Simulation summary

transition-state theory on rev-vdW-DF2//r2SCAN+rVV10 (no better than guessing on published processes) run on disordered RuO2 layer on Ru(0001), with 3.8 OH per nm² (a model of ruthenium's native oxide) versus amorphous SiO2 with 4.1 OH per nm², initial uptake of tricarbonyl(trimethylenemethane)ruthenium after the inhibitor acetic acid (100 Pa; a layer with a one-molecule gap in each cell wherever it stays), precursor at 10 Pa (remark: this method missed its lab check on sticking probabilities; first steps on ideal surfaces, not a film's selectivity; one patch of a glass that a learned potential made; the limits are for a further step that takes 1 s or no time; the reference surface relaxed to a lower form; the slab has a lower form; this approach missed its lab check on selectivity; uptake on oxidised Ru is rough) finished: lower bound of log10 of the oxidized-Ru-to-SiO₂ uptake-rate ratio at 150 °C = -2.1, upper bound of the log10 uptake-rate ratio of oxidised Ru to SiO₂ at 150 °C = 3.4